Ba2TiNbS6 (P-3m1), -2.4% uniaxial strain along [1-100], other dimensions held by PBEsol => calculated band gap 0.0 eV